Simulation summary

formula, symmetry, case, theory, "adsorption energy of intact N₂ from a machine-learned potential, with geometries optimized by the same potential [eV]"
RuTaAs(210), Pnma, -, PET-MAD, -0.60
Y4Sn2C, I4/mmm, (001) surface, PET-MAD, -0.31